Simulation summary

r2SCAN+rVV10 with HSE06 band edges gives the tetragonal PdHg(110)/cubic aluminum arsenide (110) interface (remark: this method failed a lab check: a barrier's change between two metals on one substrate) an electron barrier of 1.01 eV and a hole barrier of 0.970 eV. r2SCAN+rVV10 gives a cubic indium antimonide (110)/cubic aluminum arsenide (110) junction a work of separation of 0.650 J/m², a shortest distance across of 2.67 Å and an interface dipole of -0.203 eV. r2SCAN+rVV10 with HSE06 band edges gives the titanium disilicide (010) [Cmcm]/tetragonal barium triselenide (001) interface (remark: this method failed a lab check: a barrier's change between two metals on one substrate) an electron barrier of 0.303 eV and a hole barrier of 1.55 eV. HSE06 with spin-orbit coupling where it matters, over all directions predicts that BaSiS3 in P21/c, #14 has an electron effective mass of 0.93 m_e.